First-principles data

| Formula | Case | Theory | Remark | Molecular adsorption energy (negative if bound) [eV] |
|---|---|---|---|---|
| bare noncrystalline HfO2 | (1-ethyl-1,4-cyclohexadiene)(ethylbenzene)ruthenium adsorbed, 1.19 nm² supercell | optB88-vdW//r2SCAN+rVV10 | not checked against measurements; one patch of a glass that a learned potential made | -1.72 |